GGA-PBE predicts that a (110) film of Fe (about 10 Å thick, with Ru for the outermost Fe) has a ⟨dNN⟩ of 2.450 Å, a thickness excluding van der Waals radii of 8.363 Å and a substituent–host NN distance in the slab of 2.567 Å. GGA-PBE gives a (11-20)-oriented surface of SnGeSeTe [R3m] (t_film = 6.3 Å) a ⟨dNN⟩ of 2.662 Å, a slab thickness between the outermost nuclei of 4.254 Å and a min. internuclear distance of 2.562 Å.